TiTc3O12 in Im-3m | DFT (r2SCAN) | mass density 4.21 g/cc | energy above the lowest-energy combination of other phases 143 meV per atom | crystal binding energy relative to isolated atoms 5.20 eV/atom | density of states at the Fermi level 0.16 per eV per atom
MoCuO3 in R-3m, rhombohedral | r2SCAN+U+rVV10 | mean atomic volume 15.5 Å^3/atom
Ti3BO in Cmcm | DFT (r2SCAN) | mass density 4.90 g/cc | energy above the lowest-energy combination of other phases 56 meV per atom | crystal binding energy relative to isolated atoms 6.11 eV/atom | density of states at the Fermi level 0.42 per eV per atom
VO2F in Cc | DFT (r2SCAN) | mass density 3.71 g/cc | energy above the lowest-energy combination of other phases 40 meV per atom | crystal binding energy relative to isolated atoms 5.41 eV/atom
Mn6Nb6Si4BAs in P-62m, hexagonal, double counting: fixed, bands: r2scan, kelvin: 600 | r2SCAN+DMFT at 600 K with a fixed double counting | spectral weight on magnetic ions normalised to the total at the poorer edge of the DMFT energy gap, assigned 0 if there is no gap or a broad band sets it 0.00 %
Zn2Ba3O5 in C2/m, monoclinic | DFT (r2SCAN) | mean atomic volume 17.8 Å^3/atom
SnCuV2 in P4/nmm, tetragonal | DFT (r2SCAN) | magnetic moment per atom 0.00 μ_B/atom
Nb4Ta4TiHfSe16 in P3m1, trigonal | optB88-vdW | E_form -0.97 eV/atom
(12-32) Al3MnHf2 surface in R-3m, rhombohedral | DFT (r2SCAN) | surface energy γ 2.01 J/m²
HgBe4Se5 in Pna21 | r2SCAN+rVV10 | E_form -0.77 eV/atom
NiRb2Se3 in I4/mmm, tetragonal | DFT (r2SCAN) | mass density 3.84 g/cc | energy above the lowest-energy combination of other phases 191 meV per atom | crystal binding energy relative to isolated atoms 2.99 eV/atom | density of states at the Fermi level 0.28 per eV per atom
Bi2PtO6 in Pca21 | r2SCAN+rVV10 | mean atomic volume 12.4 Å^3/atom
Ta4Ti5N7 in R-3m, rhombohedral | DFT (r2SCAN) | mass density 10.07 g/cc | energy above the lowest-energy combination of other phases 36 meV per atom | crystal binding energy relative to isolated atoms 7.11 eV/atom | density of states at the Fermi level 0.43 per eV per atom
Ge3Se4 in P-3, trigonal | r2SCAN+rVV10 | magnetic moment per atom 0.00 μ_B/atom
Fe2MnSe4 in Pban, orthorhombic | r2SCAN+rVV10 | mean atomic volume 24.5 Å^3/atom
(001) BeV5Nb2SiB4 surface in P4/mcc, tetragonal | DFT (r2SCAN) | WF 4.65 eV
Nb2Sc4C3O3 in P-3m1, trigonal | DFT (r2SCAN) | calculated band-gap energy 0.00 eV
InGeRuO6 in P312, trigonal | hybrid DFT (HSE06) | calculated band-gap energy 2.25 eV
Al4As2Se3 in Cc, monoclinic | r2SCAN+rVV10 | E_form -0.82 eV/atom
NbO2F in Cc, monoclinic, spin-restricted | r2SCAN+U+rVV10 | mass density 4.31 g/cc; vs experiment: NbO2F (Pm-3m): density = 4 g/cm³
Sc2Be6C4O in R-3m | DFT (r2SCAN) | mean atomic volume 8.3 Å^3/atom
AgAlTi2O6 in C2/m | DFT (r2SCAN) | E_form -2.78 eV/atom
(-121) Al2Si2O7 surface in P-1, triclinic | DFT (r2SCAN) | surface energy γ 1.44 J/m²
PtNi2CuO5 in Cmcm, orthorhombic | r2SCAN+U | mean atomic volume 10.8 Å^3/atom